Within r2SCAN and r2SCAN+rVV10, cesium thioantimonate(V) (Pnma) is found to have an electronic permittivity of 3.57, an ionic permittivity of 3.66, a refractive index of 1.89, a birefringence of 0.016, a reflectance below the gap of 0.095 and an electronic polarisability of 31.5 Å³ per formula unit. Within r2SCAN and HSE06, AgPdF4 (C2/m) is found to have an electronic permittivity of 4.33, an ionic permittivity of 2.24, a refractive index of 2.08, a birefringence of 0.459, a reflectance below the gap of 0.123 and an electronic polarisability of 11.1 Å³ per formula unit. Within HSE06 hybrid DFT, LaBi5O9 (Cm) is found to have an electronic permittivity of 5.31, a refractive index of 2.30, a birefringence of 0.084, a reflectance below the gap of 0.156 and an electronic polarisability of 36.0 Å³ per formula unit. Within HSE06 hybrid DFT, YAgSeS (P21) is found to have an electronic permittivity of 6.90, a refractive index of 2.63, a birefringence of 0.124, a reflectance below the gap of 0.201 and an electronic polarisability of 14.7 Å³ per formula unit. praseodymium orthogallate (Pnma) was studied in r2SCAN meta-GGA, where its electronic permittivity equals 4.52, its ionic permittivity equals 16.7, its refractive index equals 2.13, its birefringence equals 0.041, its reflectance below the gap equals 0.130 and its electronic polarisability equals 7.54 Å³ per formula unit. Within r2SCAN meta-GGA, Sr2BiTaO6 (C2/m) is found to have an electronic permittivity of 4.99, a refractive index of 2.23, a birefringence of 0.034, a reflectance below the gap of 0.146, an electronic polarisability of 20.2 Å³ per formula unit and a highest polar longitudinal frequency of 666 cm-1. Pb2NdAl3O8 (Pn-3m) was studied in HSE06 hybrid DFT, where its electronic permittivity equals 3.46, its refractive index equals 1.86, its birefringence equals 0.000, its reflectance below the gap equals 0.091 and its electronic polarisability equals 23.4 Å³ per formula unit. Within HSE06 hybrid DFT, MgAl6O10 (Cm) is found to have an electronic permittivity of 2.92, a refractive index of 1.71, a birefringence of 0.005, a reflectance below the gap of 0.069 and an electronic polarisability of 14.8 Å³ per formula unit. As measured, MgAl6O10 (spinel, Fd-3m) has a refractive index of 1.7266 (at 589 nm, synthetic, MgO.3Al2O3). Within HSE06 hybrid DFT, BaHo2PdO5 (P4/mbm) is found to have an electronic permittivity of 4.67, a refractive index of 2.16, a birefringence of 0.109, a reflectance below the gap of 0.135 and an electronic polarisability of 16.1 Å³ per formula unit. Within r2SCAN and r2SCAN+rVV10, monoclinic InSe (C2/m) is found to have an electronic permittivity of 9.92, an ionic permittivity of 6.08, a refractive index of 3.15, a birefringence of 0.703, a reflectance below the gap of 0.268 and an electronic polarisability of 9.52 Å³ per formula unit. In the lab, InSe (phase not stated) shows an electronic permittivity of 4.9 (along c). Within r2SCAN+U and HSE06, Ni3Mo2O8(SeO3) (P-1) is found to have an electronic permittivity of 4.33, an ionic permittivity of 4.94, a refractive index of 2.08, a birefringence of 0.112, a reflectance below the gap of 0.123 and an electronic polarisability of 25.2 Å³ per formula unit. Ga3AsS3 (Cm) was studied in r2SCAN meta-GGA, where its electronic permittivity equals 6.55, its ionic permittivity equals 3.58, its refractive index equals 2.56, its birefringence equals 0.099, its reflectance below the gap equals 0.192 and its electronic polarisability equals 24.5 Å³ per formula unit.